First-principles data

Task: estimate the harmonic transition-state theory on r2SCAN+rVV10//rev-vdW-DF2 result for the surface reaction CH3C(C)C(CH3)CHO(ads) + O(ads) → CH3C(C)C(CH3)CO(ads) + OH(ads) on Ru(10-15) (remark: the same calculation in rev-vdW-DF2 missed its lab check on barriers).
Answer: log10 of the forward rate constant in s⁻¹ (200 °C, per site at unit coverages) -7.0, log10 of the forward rate constant in s⁻¹ (300 °C, per site at unit coverages) -3.5, log10 of the forward rate constant in s⁻¹ (400 °C, per site at unit coverages) -0.9 and log10 of the backward rate constant in s⁻¹ (300 °C, per site at unit coverages) -4.5

Task: estimate the harmonic transition-state theory on optB88-vdW//rev-vdW-DF2 result for MoO2Br2(ads) → MoO2Br(ads) + Br(ads) on Mo(110) at a H precoverage of 10.7 nm⁻² (1.12 nm² cell) (remark: the same calculation in rev-vdW-DF2 missed its lab check on clean surfaces' barriers; it may split as it lands; the layer rearranges into a higher form than its reference, and a lower one may exist; may be too fast, as any rise to the separated fragments isn't counted).
Answer: log10 of the forward rate constant in s⁻¹ (200 °C) 10.6, log10 of the forward rate constant in s⁻¹ (300 °C) 11.0 and log10 of the forward rate constant in s⁻¹ (400 °C) 11.2